## W2N (space group P63/mmc), -0.8% biaxial strain in the (0001) plane
PBEsol results
lowest zone-centre optic mode frequency (negative when imaginary): 47.87 cm-1

## cubic Ir7Ru (space group Fm-3m, no. 225)
PBEsol results
remark: without LO-TO splitting
top zone-centre optical mode: 209 cm-1

## orthorhombic Li2GeSe2Te (space group Imm2, no. 44), +3% biaxial strain in the (001) plane, other dimensions held
PBEsol results
remark: without LO-TO splitting
top zone-centre optical mode: 337 cm-1

## perovskite potassium magnesium trifluoride, +2.25% shear strain between [001] and [110]
OFR2 results
E_strained − E_unstrained: 0.961 meV/atom
shearing stress (τ): 1.102 GPa

## rhombohedral SnIn2Ni3 (space group R32, no. 155)
BEEF-vdW results
remark: doubtful
ΔH_mix relative to NiSn (P63/mmc) and NiIn (P63/mmc): -1.520 meV/atom

## GaAl2BAs4 (space group Pmm2)
PET-OMat-S (machine-learned potential) results
volume per atom: 21.0 Å^3/atom

## tetragonal CoScSi (space group P4/nmm, no. 129)
PET-OMat-S (machine-learned potential) results
volume per atom: 15.2 Å^3/atom

## monoclinic MoF5 (molybdenum pentafluoride) (space group C2/c, no. 15)
LDA results
formation energy: -2.71 eV per atom
expt.: MoF5 (monoclinic, C2/m): formation enthalpy = -1387.4 kJ/mol, or -2.3966 eV/atom (298 K)